| compound | method | remark | Δ‡H at 298 K (singlet PES, referenced to separated reactants) [kJ/mol] |
|---|---|---|---|
| gas-phase conversion of TaBr3Cl2 to TaBr2Cl3 via protonolysis by HCl with release of HBr | ωB97M-V//ωB97X-D3(BJ) | this method missed its lab check on activation energies | 16.5 |